DFT results

Formula & Symmetry & Case & Method & Remark & Result \\
\hline
glassy Al₃O₃N & - & one Ne atom, deepest energy well in a single cell, centered 2.18 Å from the closest atom of the undisturbed matrix, with a closest contact of 2.27 Å between Ne and Al & rev-vdW-DF2 on r²SCAN+rVV10 geometries & not checked against measurements; a learned potential made the glass & solution energy (relative to the free gas, negative if bound) 0.83 eV \\
tungsten carbide (WC) & P6̄m2 & Cl at a vacancy trap on the C sublattice, Cl coordination: 6 W + 8 C, incl. E_f of the C vacancy, μ_Cl from Cl₂(g), μ_C from elemental C & r²SCAN+rVV10 on rescaled r²SCAN geometries & not checked against measurements & solution energy without ZPE correction 3.07 eV; energy of dissolution (r2SCAN ZPVE included) 3.13 eV \\
an extra Ir atom in amorphous Zn2SiO4 & - & charge +2, Fermi level at mid-gap, mean over cells' lowest sites & PBEsol on r²SCAN geometries & not checked against measurements; a learned potential made the glass & solution energy relative to bulk Ir 2.12 eV; solution energy relative to an isolated Ir atom -6.25 eV \\
MoC & P-6m2 & Na on Mo's site & PBEsol on r²SCAN geometries & not checked against measurements & Na impurity formation energy, referenced to bulk Na and bulk Mo 6.11 eV \\
Ru₂Al₃ & I4/mmm & antimony dopant on an aluminum site (SbAl), energetically preferred site among the inequivalent ones & PBEsol on r²SCAN geometries & not checked against measurements & Sb impurity formation energy, referenced to bulk Sb and bulk Al 1.04 eV \\
Ti interstitial in a-AlN & - & charge q = +4, EF − E_VBM = Eg/2, mean of the per-cell minimum-energy sites & HSE06 on r²SCAN geometries & not checked against measurements; a learned potential made the glass & solution energy relative to an isolated Ti atom -3.47 eV \\
iridium monosilicide (IrSi) & Pnma & tin dopant on an iridium site (SnIr), element-rich limits at μi = μi(pure element) or where a vacancy formation energy reaches zero, other compounds neglected & r²SCAN & not checked against measurements & defect formation energy of dissolved Sn, Ir-rich chemical potentials, bulk Sn reference 2.21 eV; defect formation energy of dissolved Sn, Si-rich chemical potentials, bulk Sn reference 0.75 eV \\
OsAl & Pm-3m & Cd on Os's site, rich limits set by the pure elements or spontaneous vacancies, ignoring other compounds & RPBE on r²SCAN geometries & not checked against measurements & defect formation energy of dissolved Cd, Os-rich chemical potentials, bulk Cd reference 1.18 eV; defect formation energy of dissolved Cd, Al-rich chemical potentials, bulk Cd reference 0.46 eV \\
Ta5N6 & P63/mcm & interstitial Hf & PBEsol on r²SCAN geometries & not checked against measurements; it pushes an atom of Ta off its site & solution energy of Hf relative to bulk Hf -0.37 eV \\
ditungsten carbide (W₂C) & P3̄1m & rhodium dopant on a carbon site (RhC), most favorable crystallographically distinct site, rich conditions limited only by the pure elements or spontaneous vacancies, no other intermetallics or compounds included & r²SCAN & not checked against measurements & defect formation energy of dissolved Rh, W-rich chemical potentials, bulk Rh reference 4.07 eV; defect formation energy of dissolved Rh, C-rich chemical potentials, bulk Rh reference 4.16 eV \\
molybdenum disilicide (MoSi₂) & I4/mmm & yttrium dopant on a molybdenum site (YMo), element-rich limits at μi = μi(pure element) or where a vacancy formation energy reaches zero, other compounds neglected & r²SCAN & not checked against measurements; may not be converged with the cell's size & defect formation energy of dissolved Y, Mo-rich chemical potentials, bulk Y reference 3.89 eV; defect formation energy of dissolved Y, Si-rich chemical potentials, bulk Y reference 2.48 eV \\
palladium silicide (Pd₂Si) & P6̄2m & ruthenium dopant on a palladium site (RuPd), energetically preferred site among the inequivalent ones & PBEsol on r²SCAN geometries & not checked against measurements & Ru impurity formation energy, referenced to bulk Ru and bulk Pd 0.96 eV \\